First-principles data

## RbKAuSb (Amm2), Te substituting for Sb (10-fold site), 1 in 8
PBEsol results
substitution energy: -0.15 eV

## MgHgZn2Te4 (P3m1), (11-20) surface, 8.8 Å film
PBEsol results
calculated band gap: 1.65 eV

## UWB4 (Cmmm)
HSE06 results
density of states within about 0.4 eV of the Fermi level: 0.264 states/eV per atom
spin polarisation near the Fermi level: -7.95 %

## orthorhombic Ga$_{5}$P$_{3}$Sb$_{2}$ (Imm2)
r2SCAN results
energy of formation: -0.36 eV/atom

## monoclinic Pb$_{5}$S$_{3}$Se$_{2}$ (C2/m)
HSE06 results
calculated band gap: 0.82 eV

## orthorhombic Ca$_{3}$FeN$_{3}$ (Cmcm), (001) slab, 9.9 Å thick
HSE06 results
remark: doubtful: it includes the strain energy of another functional's geometry
surface energy: 0.93 J/m2

## Cu4ZnHgGe2S2Se6 (Cm)
HSE06 results
calculated band gap: 0.86 eV

## Cr3Si-type Nb$_{3}$Pt, Zr replacing Pt ($\mathrm{Zr_{Pt}}$), substitution level 1/8
r2SCAN results
lattice constant a: 5.193 Å
mean distance from the doped site to its 12 nearest neighbours: 2.943 Å
change in volume per atom: 1.455 %

## hexagonal CaIn$_{3}$ (P6$_{3}$/mmc), neutral Ca vacancy ($\mathrm{V_{Ca}}$), calcium-rich, 24 atoms/cell
PET-MAD-S 1.6 (machine-learned potential) results
defect formation energy: 1.80 eV

## tetragonal Fe$_{2}$Co (I4/mmm), Mn replacing Co ($\mathrm{Mn_{Co}}$), substitution level 1/9
PBEsol results
substitution energy: 0.57 eV

## monoclinic Cs$_{2}$TaF$_{2}$Br$_{4}$ (C2/m)
HSE06 results
density of states within about 0.4 eV of the Fermi level: 0.293 states/eV per atom

## monoclinic Ta$_{2}$WGe$_{3}$Si$_{3}$ (C2), neutral Si on the Ge site ($\mathrm{Si_{Ge}}$) (14-fold site), calculated in a cell of 27 atoms
rev-vdW-DF2 results
density of states within about 0.4 eV of the Fermi level: 0.294 states/eV per atom

## Ba2MgF6, (100) film, about 8 Å thick (on the ordered crystal's own axes)
r2SCAN results
ionization energy: 7.64 eV

## monoclinic MgCd$_{2}$ZnS$_{3}$Te (Pm)
PET-MAD-S 1.6 (machine-learned potential) results
shear modulus (Hill average): 17.65 GPa
Young's modulus (Hill average): 47.85 GPa
highest zone-centre vibration of the computed cell: 325.5 cm⁻¹
energy of mixing from Cd3ZnS3Te and Mg3ZnS3Te in the Pm structure: 5.464 meV/atom
Poisson's ratio (Hill average): 0.356
longitudinal speed of sound in a polycrystal: 4.233 km/s

## LaNiO3 (Imma), neutral O vacancy (5-fold site), 40-atom cell, from the pure elements
PBEsol results
remark: doubtful
defect formation energy: 2.35 eV

## monoclinic ZrSnS$_{3}$Se (Cm), neutral Se on the S site ($\mathrm{Se_{S}}$) (site 1 of 3), calculated in a cell of 36 atoms
HSE06+D3(BJ) results
calculated widest gap near the Fermi level: 0.672 eV
calculated gap between filled and empty levels: 0.672 eV

## triclinic BaCdSe$_{2}$O$_{8}$ (P$\bar{1}$)
r2SCAN results
volume: 14.7 Å³/atom

## CaPtIn5 (P4/mmm), Fe substituting for Pt, 1 in 4
PBEsol+DMFT results
largest lasting moment of a d shell in the paramagnet: 1.567 μB
largest instantaneous moment of a d shell: 2.188 μB

## Sr2ZrO4 (Pbam), (010) surface, 5.1 Å film
r2SCAN results
electron affinity: 1.12 eV

## tetragonal InSn$_{2}$Te$_{4}$ (I$\bar{4}$2d), (110) slab, 11.1 Å thick
HSE06 results
calculated band gap: 0.00 eV

## tetragonal Hf$_{4}$Zr$_{8}$Ag$_{3}$Au (I4/mmm)
SCAN+rVV10 results
remark: doubtful: it includes the strain energy of another functional's geometry
energy of mixing from HfZr2Ag and HfZr2Au in the P4/mmm structure: -2.019 meV/atom

## La5NS4 (R-3m), (100) surface, 13.6 Å film
HSE06 results
calculated band gap: 0.00 eV

## tetragonal SrCaTi$_{2}$O$_{6}$ (I$\bar{4}$2m), (100) slab, 10.8 Å thick
LDA+U results
electron affinity: 3.62 eV

## orthorhombic InAl$_{3}$PAs$_{3}$ (Pmm2)
HISS results
calculated widest gap near the Fermi level: 2.143 eV
calculated gap between filled and empty levels: 2.143 eV